According to MACE-MPA-0 (machine-learned potential), CrB-type YSi (space group Cmcm) has a lowest optical phonon at the zone centre (negative if imaginary) of 133.5 cm⁻¹.
According to GGA-PBEsol, Ag2LaZn3 (space group P6/mmm) (remark: without LO-TO splitting) has a highest zone-center phonon of 202 cm⁻¹.
According to r²SCAN, SnPb2CGe2 (space group I-4m2) (+1.8% shear strain between [001] and [110]) has a mean distance to the nearest neighbour of 2.516 Å, a shortest distance from C to its first shell of neighbours of 2.417 Å and a longest distance from C to its first shell of neighbours of 2.427 Å.
According to GGA-PBEsol, La2YFeRu2Si6 (space group C2) has a density of states within about 0.4 eV of the Fermi level of 0.636 states/eV per atom, a shear modulus (Hill average) of 42.14 GPa, a Young's modulus (Hill average) of 114.1 GPa, a highest zone-centre vibration of the computed cell of 395.1 cm⁻¹, an energy of mixing from La2YFe3Si6 and La2YRu3Si6 in the C2/m structure of -1.846 meV/atom and a Poisson's ratio (Hill average) of 0.354.
At the r2SCAN+D3(BJ)-ATM level, K6OPo2 (space group P-3m1) shows an electron effective mass of 0.25 electron masses.
According to r²SCAN, Ba3PtAu2Sb3 (space group R32) has a density of states within about 0.2 eV of the Fermi level of 0.208 states/eV per atom.
According to GGA-PBEsol, SnCdSeTe (space group P4mm) has a density of states within about 0.2 eV of the Fermi level of 0.220 states/eV per atom and a mean Fermi velocity of 6.090 10⁵ m/s.
At the HSE06+D3(BJ) level, InGa5Te3Se3 (space group Cm) (uniaxial strain ε = -2% along [010]) shows a calculated smallest direct gap of 1.747 eV, an energy relative to the unstrained cell of 2.603 meV/atom and a uniaxial stress, positive in tension of -1.589 GPa.
At the r²SCAN level, MoCo2 (space group Immm) (+2% biaxial strain in the (001) plane) shows a density of states within about 0.2 eV of the Fermi level of 0.788 states/eV per atom, a mean Fermi velocity of 3.567 10⁵ m/s, a spin polarisation near the Fermi level of -34.44 %, a largest spin moment on one atom of 1.479 μB, an energy relative to the unstrained cell of 11.91 meV/atom and a mean in-plane stress, positive in tension of 7.592 GPa.
According to HSE, RbNaMgO2 (space group C2/c) (under 10 GPa) has a calculated smallest direct gap of 5.071 eV.
At the LDA level, Ca2AsPS6 (space group R3) (+1% biaxial strain in the (0001) plane) shows a volume of 22.8 Å³ per atom.
According to TPSS, PdAg7 (space group Fm-3m) has a formation energy of -0.03 eV per atom.
According to rVV10, HfTiSe4 (space group P2/m) ((100) plane strained biaxially by -1%) (remark: without LO-TO splitting) has a highest zone-center phonon of 257 cm⁻¹.
According to HSE, PdCuZn2 (space group Pmmn) has a bulk modulus of 126 GPa.
According to MS0, MgSc2HfN4 (space group P2/m) has a calculated band gap of 0.20 eV.
According to MACE-MPA-0+D3(BJ) (machine-learned potential), BiSbAlS4Br (space group Cm) (-1.6% biaxial strain in the (001) plane) (remark: without LO-TO splitting) has a highest zone-center phonon of 352 cm⁻¹.
At the r2SCAN+D4 level, Zn7Se5Te2 (space group R3m) shows a calculated band gap of 1.02 eV.
According to r2SCAN+SOC, Mg2GaSi (space group Amm2) has a density of states within about 0.2 eV of the Fermi level of 0.164 states/eV per atom and a mean Fermi velocity of 9.941 10⁵ m/s.
According to WC, Nb3Ru4Ag (space group I4/mmm) has a density of states within about 0.2 eV of the Fermi level of 0.403 states/eV per atom.
At the r²SCAN level, Cs4ZnSb2 (space group R-3m) shows a hole mass (harmonic mean over directions) of 1.349 m_e.
According to HISS, RhPdZnAl (space group P4mm) (under 3 GPa) has a density of states within about 0.2 eV of the Fermi level of 0.193 states/eV per atom and a mean Fermi velocity of 8.610 10⁵ m/s.
At the GGA-PBEsol level, HfNi2Cu (space group I4/mmm) shows a phonon-limited resistivity at 300 K of 11.5 μΩ cm.
At the MS0 level, lithium niobite (LiNbO2) ([11-20] axis strained by -3%, remaining dimensions unchanged) shows an energy relative to the unstrained cell of 13.63 meV/atom and a uniaxial stress, positive in tension of -14.97 GPa.
At the HSEsol+SOC level, TaAl5 (space group P4/mmm) shows a volume of 16.2 Å³ per atom.